Task: estimate the r2SCAN+rVV10 + harmonic transition-state theory result for a vacant O site near the amorphous HfO2/monolayer WS2 interface (6.1 Å into the amorphous HfO2 from interface 1, total charge +1, reaction: H in the O vacancy → the vacancy + H on a nearby anion) (remark: one path at one site in one model; only H's modes are counted, with one too many at the saddle; no tunnelling; not checked against measurements).
Answer: hydrogen-to-deuterium isotope effect on the forward reaction rate at 125 °C 1.1, hydrogen-to-deuterium isotope effect on the forward reaction rate at 400 °C 1.0, k_r,H/k_r,D at 125 °C 2.6 and k_r,H/k_r,D at 400 °C 1.7